DFT results

We ran B3LYP-D4/C-PCM on the first transition state in the aqueous cleavage of the Ge-F bond of [GeF4-F]⁻ by water (3 further explicit waters, in pure water, associative path; at this point: Ge-O forms) and found that its Ge–F(leaving group) distance is 1.768 Å, its magnitude of the unstable-mode frequency is 56 cm^-1, its interatomic distance r(Ge-O) for the developing bond is 3.286 Å and its attack angle relative to the bond to the leaving group is 67 deg.
We ran ωB97X-D3(BJ) on gaseous GeF2Br2⁻ (doublet, anion of: dibromodifluorogermane) and found that its r(Ge-F) (center to ligand) is 1.765 Å, its r(Ge-Br) (center to ligand) is 2.512 Å, its ∠Br–Ge–Br is 153 deg, its angle between the Ge–Br and Ge–F bonds is 99 deg and its ∠F–Ge–F is 99 deg.
When gaseous GeFI3⁻ (doublet, anion of: fluorotriiodogermane) is calculated with ωB97X-D3(BJ), the distance between Ge and F is 1.767 Å, the r(Ge-I) (center to ligand) is 2.668 Å, the angle between the Ge–F and Ge–I bonds is 98 deg, the narrowest I–Ge–I angle is 118 deg and the maximum bond angle θ(I-Ge-I) is 119 deg.
We ran ωB97X-D3(BJ) on gaseous GeFBr2 (name: dibromofluorogermyl radical) and found that its distance between Ge and F is 1.736 Å, its r(Ge-Br) (center to ligand) is 2.291 Å, its ∠Br–Ge–Br is 111 deg and its angle between the Ge–Br and Ge–F bonds is 106 deg.
When gaseous GeF2Cl2⁻ (doublet, anion of: dichlorodifluorogermane) is calculated with ωB97X-D3(BJ), the r(Ge-F) (center to ligand) is 1.765 Å, the r(Ge-Cl) (center to ligand) is 2.348 Å, the ∠Cl–Ge–Cl is 156 deg, the angle between the Ge–Cl and Ge–F bonds is 98 deg and the ∠F–Ge–F is 100 deg.
When gaseous GeF2I2⁺ (doublet, cation of: difluorodiiodogermane) is calculated with ωB97X-D3(BJ), the r(Ge-F) (center to ligand) is 1.687 Å, the r(Ge-I) (center to ligand) is 2.471 Å, the ∠F–Ge–F is 110 deg, the angle between the Ge–F and Ge–I bonds is 115 deg and the ∠I–Ge–I is 84 deg.
We ran ωB97X-D3(BJ) on gaseous GeF4(PH3) (name: tetrafluoro(phosphine)germanium) and found that its r(Ge-F) (center to ligand) is 1.727 Å, its distance between Ge and P is 2.602 Å, its narrowest F–Ge–F angle is 99 deg, its maximum bond angle θ(F-Ge-F) is 118 deg, its smallest angle subtended at germanium by its fluorine and phosphorus neighbours is 81 deg and its max. bond angle F-Ge-P is 180 deg.